Computed values

Mg14FeSn (No. 187) by DFT (r2SCAN) → average volume of magnesium atoms by Bader partitioning 15.9 Å^3, average volume of iron atoms by Bader partitioning 55.2 Å^3, average volume of tin atoms by Bader partitioning 53.0 Å^3